According to PBEsol, the (100) surface of FrAgF5 in C2/m (8.9 Å film) has an electronic density of states near the Fermi level (within about 0.2 eV) of 0.080 states/eV per atom.
According to WC, a neutral La vacancy in LaRhPd2Al4 in R-3m (32-atom cell) has an electronic density of states near the Fermi level (within about 0.4 eV) of 0.461 states/eV per atom.